First-principles data

- clean MgO(100), surface Mg atom (bonded to 5 O, and to Cl of the adsorbate; 0.3 Å above the adsorbate-free surface's top heavy atom) beside reacted SiMe3Cl (split into C3H9Si (on O) and Cl (on Mg)), adsorption density 0.71 nm⁻²: r2SCAN ΔSCF on r2SCAN+rVV10 geometries (remark: its lab check passed, but had no case like this; other products may be lower) Mg 2p3/2 BE shift from the substrate signal 0.26 eV, initial-state contribution to the substrate-referenced magnesium 2p3/2 binding-energy shift 0.07 eV, Mg 2p3/2 core-level shift from the substrate line (final-state part only) 0.19 eV